Calculated properties

According to GGA-PBEsol, Si on Ti's site in a stack of amorphous Al2O3 between TiN(001) electrodes with 5.2 more O per nm² (1.0 Å from the electrode's outer plane at interface 1, at a site bonded to 5 N + 1 O, 8.6×10¹³ per cm²) (remark: one site in one model; the defect moves or rebonds away from this site; another form of the defect shifts it differently; only its sign was checked against measurements) has a ΔΦ_B,n (> 0 when the effective work function increases) of -0.21 eV.
At the LAK level, substitutional H at the O site in an amorphous HfO2 stack between TiN(001) electrodes (1.8 Å from the electrode's outer plane at interface 1, at a site bonded to 2 Hf + 1 Ti, 8.6×10¹³ per cm²) (remark: one site in one model; only its sign was checked against measurements) shows a ΔΦ_B,n (> 0 when the effective work function increases) of -0.09 eV.